Task: estimate the DFT-HSE06 result for Y3ScO6 in R3.
Answer: calculated widest gap near the Fermi level 6.178 eV and calculated gap between filled and empty levels 6.178 eV

Task: estimate the WC result for Se substituting for S in CaS in F-43m (1 in 16).
Answer: calculated widest gap near the Fermi level 3.260 eV and calculated gap between filled and empty levels 3.260 eV
In experiments on undoped CaS (Fm-3m), the band gap is 4.4 eV (indirect).

Task: estimate the HSE06@PBE result for GaAlAs2 in Cm (under -0.8% of biaxial strain in the (100) plane ({0001} on the underlying hexagonal axes)).
Answer: calculated widest gap near the Fermi level 1.738 eV and calculated gap between filled and empty levels 1.738 eV

Q: What does DFT-HSE06 give for a sheet of InGaS2?
A: The calculated widest gap near the Fermi level is 2.724 eV and the calculated gap between filled and empty levels is 2.724 eV.

Task: estimate the HSE03 result for a tin dopant on a gallium site in a sheet of GaS (1 in 18).
Answer: calculated widest gap near the Fermi level 1.911 eV, calculated gap between filled and empty levels 0.335 eV and largest spin moment on one atom 0.162 μB

Task: estimate the DFT-PBEsol result for a neutral vacancy on the tellurium sublattice in Zn2STe in R3m (28-atom cell).
Answer: calculated widest gap near the Fermi level 0.931 eV and calculated gap between filled and empty levels 0.931 eV
In the lab, undoped ZnS0.5Te0.5 (alloy) shows a band gap of 2.36 eV.

Q: What does PBE+D3 give for a carbon dopant on a nitrogen site (next to 2 Ge) in NaLiGe2Si2N6 in Cm (8.33% C)?
A: The calculated widest gap near the Fermi level is 2.251 eV and the calculated gap between filled and empty levels is 0.865 eV.

Q: What does DFT-PBE give for Cs3CuO in P63/mmc?
A: The calculated widest gap near the Fermi level is 1.597 eV and the calculated gap between filled and empty levels is 1.597 eV.